r2SCAN+rVV10 predicts that one He atom on free-standing graphene with a divacancy whose 4 rim atoms are replaced by N has a change in zero-point energy on going from the free gas to the transition state for passing through of 0.096 eV.
r2SCAN+rVV10 predicts that one He atom on free-standing monolayer 1H-WS2 with two S vacancies, one in each face and as close as they can be (remark: bonds of the sheet break open) has a change in zero-point energy on going from the free gas to the transition state for passing through of 0.102 eV.
r2SCAN+rVV10 gives free-standing porous graphene (one hexagon of six atoms removed, all 6 edge atoms singly H-terminated) with one HF molecule on it a change in zero-point energy on going from the free gas to the transition state for passing through of 0.068 eV.
r2SCAN+rVV10 gives NO/porous h-BN (one molecule, free-standing monolayer, one six-atom ring removed, one H on each of the 6 pore-edge atoms) (remark: the molecule can also react with the sheet) a change in zero-point energy on going from the free gas to the transition state for passing through of 0.036 eV.